Simulation summary

organosilica glass (SiCOH) with Si:CH3 = 3:2 (model composition Si27C18O45H54), reaction Si-O + NH3 → Si-NH2 + H-O of one molecule with one Si-O bond, r(Si–O) = 1.63 Å, θ(Si–O–Si) = 138°, one bond selected for low E_product, attacked Si CN = 3 (O) + 1 (C), leaving O CN = 2 (Si) by transition-state theory on r²SCAN+rVV10 (remark: not checked against measurements; the glass is a bond-switching model; rough, as the saddle's unstable mode wasn't resolved; no tunnelling or back reaction) => log10 of the prefactor in s⁻¹ (including the zero-point term, 900 °C) 13.2
hydrogenated amorphous silicon carbonitride (SiCN:H) with 39% H (modelled as Si36N22C28H54), reaction Si-N + H2O → Si-OH + H-N of one molecule with one Si-N bond, at one 1.72 Å bond picked as typical, with the attacked Si bonded to 3 N and 1 C, and the leaving N to 1 H and 2 Si at angles of 118° and 128° to the bond by transition-state theory on r²SCAN+rVV10 (remark: not checked against measurements; the glass is a bond-switching model; other bonds change too; rough, as the saddle's unstable mode wasn't resolved; leaves out any barrier to the bond's final parting; no tunnelling or back reaction) => log10 of the prefactor in s⁻¹ (including the zero-point term, 900 °C) 10.7